Simulation summary

ordered Ge<sub>0.375</sub>Si<sub>0.625</sub> in R3m, #160 by optB88-vdW (remark: doubtful: it includes the strain energy of another functional's geometry) → formation energy 0.03 eV/atom
ordered Mg<sub>0.5</sub>Hg<sub>0.5</sub>Se in Pmn2<sub>1</sub>, #31 by PET-OMAD-S (machine-learned potential) → lowest optical phonon at the zone centre (negative if imaginary) 15.39 cm⁻¹
AuCl (aurous chloride) in I4<sub>1</sub>/amd, #141, under biaxial strain of +3% in the (001) plane by HSE06@PBE → calculated band gap 2.69 eV
CdAg<sub>2</sub>GeSeSTe<sub>2</sub> in Cm, #8 by DFT-r2SCAN (remark: doubtful: the gap is so narrow that the bands may be crossed or inverted) → calculated smallest direct gap 0.130 eV
Z phase (CrTaN), +1.5% (001) biaxial strain, out-of-plane dimension fixed by DFT-r2SCAN → lowest optical phonon at the zone centre (negative if imaginary) 107.0 cm⁻¹
Mn<sub>4</sub>Pd<sub>3</sub>Pt in I4/mmm, #139, uniaxial [100] strain of -1.2% by SevenNet-0 (machine-learned potential) → volume 15.2 Å³/atom
CuAlTe<sub>2</sub> (copper aluminium ditelluride) in R3m, #160 by DFT (LDA) → density of states within about 0.2 eV of the Fermi level 0.107 states/eV per atom
NbAlPb<sub>2</sub>O<sub>6</sub> in Fm-3m, #225, strained +1.2% in shear between [001] and [110] by DFT-PBEsol → calculated band gap 2.46 eV
Pb2TeCl2 in P-3m1 by DFT-PBEsol (remark: without LO-TO splitting) → highest zone-center phonon 166 cm-1
SnBi<sub>2</sub>CaO<sub>6</sub> in R3, #146 by DFT (LDA) → formation energy -2.03 eV/atom
ordered Rb<sub>0.5</sub>K<sub>0.5</sub>LiSe in P4mm, #99, +3% (110) biaxial strain, out-of-plane dimension fixed by DFT-PBEsol → energy relative to the unstrained cell 7.127 meV/atom, mean in-plane stress, positive in tension 1.469 GPa
CsPSSe<sub>2</sub> in Immm, #71 by DFT-PBEsol (remark: without LO-TO splitting) → highest zone-center phonon 509 cm-1